Simulation summary

crystal	symmetry	case	method	remark	formation energy [eV]
C2 Cu1 Sb1 Sc4	P-6m2	neutral Va(C), 32-atom cell, from the pure elements	DFT (LDA)	doubtful: it includes the strain energy of another functional's geometry	1.64